Simulation summary

With SCAN, we obtain for PbTiO2Se [P4/mmm] (on the lattice of PbTiO2S) (remark: doubtful) a density of states within about 0.2 eV of the Fermi level of 0.053 states/eV per atom.
With r2SCAN, we obtain for a 2D slab of CdNiTiTe4 a magnetic moment of 0.28 μB/atom.
With PBE, we obtain for a 2D slab of ordered GaSe0.5S0.5 (remark: without LO-TO splitting) a highest zone-center phonon of 333 cm-1.
Calculations on tetragonal CsGeI2Br [#123] with PBEsol+D3(BJ) (remark: doubtful: the gap is so narrow that the bands may be inverted) yield a hole mass (harmonic mean over directions) of 0.024 m_e.
Calculations on orthorhombic Zr2MoRu3Si3 [#38] (uniaxial strain ε = -1% along [100]) with r2SCAN yield a longest distance from Si to its first shell of neighbours of 2.792 Å and a mean transverse strain of 0.377 %.
Calculations on rhombohedral RuCo2NiSi8 [#160] (uniaxial strain ε = -1% along [1-100]) with MACE-MPA-0 (machine-learned potential) yield an energy relative to the unstrained cell of 0.417 meV/atom and a uniaxial stress, positive in tension of -0.991 GPa.
With PBE+D3(BJ), we obtain for tetragonal MgCu2 [#139] (uniaxial strain ε = +1.5% along [100]) a density of states within about 0.2 eV of the Fermi level of 0.307 states/eV per atom, a mean Fermi velocity of 10.68 10⁵ m/s and a uniaxial stress, positive in tension of -0.393 GPa.
Calculations on monoclinic Au7Cu [#12] with PBEsol yield a shortest distance from Au to its first shell of neighbours of 2.764 Å and a longest distance from Au to its first shell of neighbours of 2.919 Å.
Calculations on orthorhombic ZrRuCo5Ge6 [#35] (under biaxial strain of +3% in the (010) plane, other dimensions fixed) with PBEsol yield a calculated band gap of 0.00 eV.
Calculations on tetragonal PdAu3 [#139] (uniaxial strain ε = -1.5% along [001]) with PBEsol yield a volume of 16.3 Å³/atom.
With r2SCAN, we obtain for tetragonal ZrTaC2 [#123] a bulk modulus of 282 GPa.
With SevenNet-l3i5 (machine-learned potential), we obtain for tetragonal LiInSe2 [#115] a formation energy of -0.88 eV/atom.
With r²SCAN+D4, we obtain for rhombohedral ordered CdS0.5Se0.5 [#160] (shear strain of +5.4% between the [11-20] and [0001] directions) a hole mass (harmonic mean over directions) of 0.305 m_e.
Calculations on GeSi2N4 [Pm] (-2.25% biaxial strain in the (010) plane) with PBE yield an electron effective mass of 0.45 m_e.
Calculations on orthorhombic Hf3NbO8 [#65] with PBEsol yield a volume of 10.4 Å³/atom.
With PET-MAD-S 1.6+D3(BJ) (machine-learned potential), we obtain for cubic CuCl [#221] a formation energy of -0.15 eV/atom. Experiment gives CuCl (F-43m) a formation enthalpy of -137.3 kJ/mol (298 K).
With r2SCAN, we obtain for RbCuScN2 [P-4m2] a density of states within about 0.2 eV of the Fermi level of 0.182 states/eV per atom, a spin polarisation near the Fermi level of 34.65 % and a largest spin moment on one atom of 0.356 μB.
With PBEsol, we obtain for Hf2CN [R-3m] (on the lattice of Ti2CN) a density of states within about 0.2 eV of the Fermi level of 0.198 states/eV per atom.
Calculations on orthorhombic MgCo3Ni3Sn6 [#35] (+0.8% biaxial strain parallel to (001)) with PBEsol yield a longest distance from Ni to its first shell of neighbours of 2.751 Å and a strain normal to the (001) plane of -0.429 %.
Calculations on cubic PdCd3 [#221] with LAK yield a formation energy of -0.21 eV/atom.
Calculations on MgZn3O4 [Pm] (+1.5% biaxial strain in the (010) plane) with PET-OMAD-S (machine-learned potential) yield a volume of 12.0 Å³/atom.
Calculations on hcp Tc [#194] with PBEsol yield a density of 11.64 g/cm³, a mean distance to the nearest neighbour of 2.684 Å, a lattice constant a of 2.722 Å, a lattice constant c of 4.352 Å and a mean distance from the Tc site to its 6 nearest neighbours of 2.684 Å. As measured, it has a density of 11.5 g/cm³ (hexagonal, 293.15 K) and a = 2.741, c = 4.397 Å (hcp).
Calculations on monoclinic Fe2Co3Ni [#8] (+2.25% biaxial strain parallel to (100)) with EAM (force field) yield an energy relative to the unstrained cell of 7.945 meV/atom and a mean in-plane stress, positive in tension of 4.937 GPa.
Calculations on B1 MgO (+0.8% biaxial strain parallel to (001)) with LDA yield an electron effective mass of 0.35 m_e.
With SevenNet-l3i5 (machine-learned potential), we obtain for Al3V3N8 [Pm] a volume of 12.1 Å³/atom.
With rev-vdW-DF2, we obtain for monoclinic Nb3Ni3SnGeSi2 [#6] a calculated band gap of 0.00 eV.
With AM05, we obtain for tetragonal CsO2 [I4/mmm] (+1% biaxial strain in the (001) plane) a calculated band gap of 0.00 eV.
Calculations on trigonal ordered Si0.5Sn0.5 [#156] with PET-MAD-S 1.6 (machine-learned potential) yield a volume of 27.3 Å³/atom.
Calculations on orthorhombic Na2GeO3 [#36] (at a pressure of 20 GPa) with r2SCAN yield an electron effective mass of 0.43 m_e.
With PBEsol, we obtain for monoclinic Li7Mn4IrO12 [#5] a magnetic moment of 0.58 μB/atom.
With PBE+U, we obtain for orthorhombic CsCo2F5 [#74] a volume of 17.1 Å³/atom.
With PBEsol, we obtain for tetragonal TiMoRu2 [#123] (remark: without LO-TO splitting) a highest zone-center phonon of 283 cm-1.